DFT results

tetragonal-phase (P4mm) PbTiO3(001) with RuO2-terminated SrRuO3(001) top and bottom contacts shorted together, 17 cation planes thick, ending in PbO, cubic perovskite SrRuO3 strained to fit the film, abrupt single-domain model, with Ba in place of all the outermost cations at its top interface, polarized away from the top interface; r²SCAN+rVV10 (remark: not checked against measurements; a band edge is near the Fermi level in r2SCAN+rVV10, so carriers may spill into the film); Pz(E = 0) of the mid-film structure: 59.6 μC/cm²
short-circuited Al(111)/ZrO2(001)/Al(111) capacitor with a polar Pca2_1 film, 8-cation-layer monodomain film, abrupt interfaces, face-centered cubic aluminum strained to match, cubic fluorite as the polarization reference; r²SCAN+rVV10 (remark: not checked against measurements; the electrode is strained by up to 6.5%); zero-field OOP polarization of the mid-film geometry (ref. cubic fluorite): 57.3 μC/cm²; electric flux density D at mid-thickness of the film: 57.5 μC/cm²; εzz at the film center (relative to bulk at the same in-plane lattice): -0.1 %
short-circuited Ru(0001)/Hf0.5Zr0.5O2(111)/Ru(0001) capacitor with a polar Pca2_1 film, 6 cation layers, ordered alloy, hcp Ru strained to match the film, abrupt interfaces, single domain, P referenced to cubic fluorite, 1/2 extra F per outermost cation at the top interface, P pointing toward that interface; r²SCAN+rVV10 (remark: not checked against measurements); zero-field OOP polarization of the mid-film geometry (ref. cubic fluorite): 37.0 μC/cm²; electric flux density D at mid-thickness of the film: 37.8 μC/cm²; εzz at the film center (relative to bulk at the same in-plane lattice): -0.3 %; average out-of-plane polar off-centering of cations relative to anions in the bulk: 0.17 Å